DFT results

r2SCAN predicts that Pu₂Zn₁₇ [R3̄m, no. 166] has an elastic shear modulus of 59.6 GPa, an E-modulus of 147 GPa, a Poisson ratio of 0.23, a calculated density of 8.90 g/cm3, a bulk modulus (K) of 90.9 GPa and a universal elastic anisotropy (A_U) of 0.02. r2SCAN+U predicts that Sr₂VF₇ [P2₁/c, no. 14] has an elastic shear modulus of 39.2 GPa, an E-modulus of 101 GPa, a Poisson ratio of 0.29, a calculated density of 4.51 g/cm3, a bulk modulus (K) of 80.4 GPa and a universal elastic anisotropy (A_U) of 0.21.